DFT results

Formula & Space group & Functional & Result & measured \\
\hline
Mg2TeSe & Pmmn & r2SCAN+rVV10 & ρ 4.59 g/cc; energy relative to the most stable decomposition products 46 meV/atom; atomisation energy per atom 3.41 eV per atom & - \\
triclinic Al4Si3O12 & P-1, no. 2 & DFT-r2SCAN & ρ 3.66 g/cc; energy relative to the most stable decomposition products 48 meV/atom; atomisation energy per atom 6.42 eV per atom & - \\
3R-tungsten disulphide & R3m, no. 160 & r2SCAN+D4 & ρ 7.53 g/cc; energy relative to the most stable decomposition products -673 meV/atom & density = 7.73 g/cm³ (3R) \\
Ni2SnGe & Pmmn & DFT-r2SCAN & ρ 8.37 g/cc; energy relative to the most stable decomposition products 14 meV/atom; atomisation energy per atom 4.33 eV per atom; density of states at the Fermi energy 0.46 per eV per atom & - \\
orthorhombic Nb7O8 & Cmmm, no. 65 & DFT-r2SCAN & ρ 6.93 g/cc; energy relative to the most stable decomposition products 9 meV/atom; atomisation energy per atom 6.85 eV per atom; density of states at the Fermi energy 0.22 per eV per atom & - \\
monoclinic GeSiB5 & C2, no. 5 & DFT-r2SCAN & ρ 3.41 g/cc; energy relative to the most stable decomposition products 40 meV/atom; atomisation energy per atom 5.61 eV per atom & - \\
triclinic Cs2NiPd29S4 & P1, no. 1 & DFT-r2SCAN & ρ 8.92 g/cc; atomisation energy per atom 3.96 eV per atom; density of states at the Fermi energy 1.032 per eV per atom & - \\
Tl2HgCdInTa3O14 & C2/c & r2SCAN+rVV10 & ρ 9.38 g/cc; energy relative to the most stable decomposition products 18 meV/atom; atomisation energy per atom 5.47 eV per atom & - \\
L12 TiPt3 & Pm-3m & DFT-r2SCAN & ρ 17.44 g/cc; energy relative to the most stable decomposition products -63 meV/atom; atomisation energy per atom 6.35 eV per atom; density of states at the Fermi energy 0.25 per eV per atom & - \\
Cs2ZnSnSe4 & P2/c & r2SCAN+rVV10 & ρ 4.59 g/cc; energy relative to the most stable decomposition products 9 meV/atom; atomisation energy per atom 3.22 eV per atom & - \\
cubic Ti4Ge3 & I-43d, no. 220 & DFT-r2SCAN & ρ 5.97 g/cc; atomisation energy per atom 5.01 eV per atom; density of states at the Fermi energy 0.833 per eV per atom & - \\
monoclinic HfTiMoO7 & P2_1/m, no. 11 & r2SCAN+rVV10 & ρ 6.03 g/cc; atomisation energy per atom 6.68 eV per atom & - \\